{"formula": "Cu₂O", "sg": "Pn-3m, #224", "case": "Mg replacing Cu paired with a Cu vacancy, ground-state configuration in each charge state", "xc": "DD-r2SCAN", "remark": "not checked against measurements", "algebraically smallest eigenvalue of P_ij, the elastic dipole tensor, in the 0 charge state (positive if the crystal expands) [eV]": -18.5, "intermediate principal elastic dipole component, charge 0 (sign convention: positive = expansive) [eV]": -13.9, "highest principal component of the elastic dipole tensor, P_max (charge state 0, positive for expansion of the host) [eV]": -12.6}
{"formula": "gaseous GaFI2", "case": "name: fluorodiiodogallium", "xc": "binary-encounter-Bethe (BEB) theory on G0W0 levels//ωB97X-D3(BJ)", "remark": "this method missed its lab check", "maximum total electron ionization cross section σ_max [Å²]": 13.8}
{"formula": "C", "sg": "Fd-3m, #227", "case": "substitutional In, charge 0, spin 1/2, about C3v symmetry, nucleus: C with 4 C at 1.52 to 1.55 Å, 5.41 Å from the atom with the most spin, mean of 3 alike", "xc": "r2SCAN on HSE06 geometries", "net spin within the atom's Voronoi cell [electrons]": 0.009}
{"formula": "amorphous InGaZnO_x (In/Ga/Zn molar ratio 3/2/1)", "case": "O atom (bonded to 3 In and 1 Zn at 2.03 to 2.27 Å), melt-quench model no. 8, without defects", "xc": "r2SCAN with semicore states", "remark": "such values missed their lab check; a learned potential made the glass", "electric quadrupole coupling constant C_Q of the O-17 nucleus [MHz]": 2.53}